[r²SCAN on HSE06 geometries] hafnia [Pca2_1, No. 29], nearest-neighbor Al_Hf–Y_Hf pair, charge -1, spin 1/2, about C1 symmetry (remark: this charge is never the stable one; the electron may be partly the host's own): total spin population on the Al atoms = -0.01 electrons, total spin population on the Hf atoms = -0.01 electrons, total spin population on the O atoms = 1.02 electrons, total spin population on the Y atoms = 0.00 electrons
[PBEsol on HSE06 geometries] sapphire (aluminum oxide), nearest-neighbor F_O–Mg_Al pair, charge +1, spin 1/2, about C1 symmetry (remark: HSE06, which gave the structure, may spread the hole too far): total spin population on the Al atoms = -0.01 electrons, total spin population on the F atoms = 0.00 electrons, total spin population on the Mg atoms = 0.00 electrons, total spin population on the O atoms = 1.00 electrons
[r²SCAN on HSE06 geometries] zircon-type ZrSiO4, nearest-neighbor Al_Si–N_O pair, charge +3, spin 1/2, about C1 symmetry: total spin population on the Al atoms = 0.00 electrons, total spin population on the N atoms = 0.69 electrons, total spin population on the O atoms = 0.27 electrons, total spin population on the Si atoms = 0.00 electrons, total spin population on the Zr atoms = 0.03 electrons
[r²SCAN on HSE06 geometries] monoclinic zirconium dioxide [P2_1/c, No. 14], nearest-neighbor Al_Zr–H_i pair, charge +1, spin 1/2, about C1 symmetry (remark: a lower, rearranged state exists): total spin population on the Al atoms = 0.00 electrons, total spin population on the H atoms = 0.00 electrons, total spin population on the O atoms = 1.04 electrons, total spin population on the Zr atoms = -0.04 electrons
[PBEsol on HSE06 geometries] wurtzite AlN [P63mc], Ga on Al's site next to Zn on Al's site, charge 0, spin 1/2, about Cs symmetry: total spin population on the Al atoms = 0.02 electrons, total spin population on the Ga atoms = 0.01 electrons, total spin population on the N atoms = 0.92 electrons, total spin population on the Zn atoms = 0.06 electrons
[PBEsol on HSE06 geometries] sinoite (disilicon dinitride oxide), nearest-neighbor Al_Si–Al_Si pair, charge +1, spin 3/2, about C1 symmetry (remark: not a gapped ground state in this method): total spin population on the Al atoms = 0.00 electrons, total spin population on the N atoms = 2.62 electrons, total spin population on the O atoms = 0.37 electrons, total spin population on the Si atoms = 0.01 electrons